SnNa2Cl4 (space group Cmmm, #65)
functional: DFT (PBEsol)
hole effective mass mh* harmonically averaged over directions: 1.826 m_e
shear modulus (VRH average): 8.69 GPa
E_VRH: 21.92 GPa
Poisson's ratio (Hill): 0.262
polycrystalline longitudinal elastic wave velocity vl: 3.125 km s⁻¹

SnSe (space group P21/m, #11)
functional: r²SCAN+rVV10
hole effective mass mh* harmonically averaged over directions: 0.130 m_e
lab value: SnSe (orthorhombic, Pnma): hole mass = 0.15 m_e (density-of-states)

Zn4MgSe2Te3 (space group R3m, #160), ε_[11-20] = -2%, uniaxial
functional: DFT (PBEsol)
hole effective mass mh* harmonically averaged over directions: 0.222 m_e
elastic strain energy: 2.212 meV per atom
uniaxial normal stress (compression negative): -1.283 GPa

AlAu2BSe4 (space group I-4, #82), with the lattice vectors of Ag2AlBSe4
functional: r²SCAN+D3(BJ)
hole effective mass mh* harmonically averaged over directions: 0.687 m_e

Xe (space group P63/mmc, #194), at a pressure of 6 GPa
functional: SG4
hole effective mass mh* harmonically averaged over directions: 0.821 m_e

C4H5IN2O (space group P-1), at 8 GPa
functional: PBEsol+D3
hole effective mass mh* harmonically averaged over directions: 2.598 m_e

Ga2Al2BaO7 (space group P63/m, #176), at a pressure of 6 GPa
functional: DFT (PBEsol)
hole effective mass mh* harmonically averaged over directions: 2.136 m_e

LaSc3O6 (space group R-3)
functional: r2SCAN meta-GGA
hole effective mass mh* harmonically averaged over directions: 2.148 m_e
median energy of optical transitions: 8.284 eV

1T-Sc2CCl2 (space group P-3m1, #164)
functional: rVV10
remark: doubtful
hole effective mass mh* harmonically averaged over directions: 0.991 m_e

MoTa2O8 (space group Cmm2, #35), biaxially strained by +2.4% in the (100) plane
functional: r2SCAN meta-GGA
hole effective mass mh* harmonically averaged over directions: 2.684 m_e
elastic strain energy: 16.64 meV per atom
half-trace of the in-plane stress tensor (compression negative): 7.640 GPa

10H-ZnS
functional: DFT (PBEsol)
hole effective mass mh* harmonically averaged over directions: 0.389 m_e
lab value: ZnS (phase not stated): hole mass = 0.59 m_e

PtSrS2O (space group Cmcm, #63)
functional: r²SCAN+rVV10
hole effective mass mh* harmonically averaged over directions: 1.970 m_e

C4H9Cl2F3O3PSeSb (space group P21/c, #14), with the lattice vectors of C4H9Cl2F3O3PSSb
functional: rVV10
remark: doubtful: two programs disagree under rVV10
hole effective mass mh* harmonically averaged over directions: 2.396 m_e

Sn2Be2P3Sb (space group C2, #5)
functional: r²SCAN+SOC
hole effective mass mh* harmonically averaged over directions: 0.179 m_e

ScHOSe (space group P21/m), on the lattice of LuHOSe
functional: HSE06 hybrid DFT
remark: doubtful
hole effective mass mh* harmonically averaged over directions: 0.679 m_e

C4H8N2O2Se (space group P-1, #2)
functional: DFT-LDA
hole effective mass mh* harmonically averaged over directions: 3.603 m_e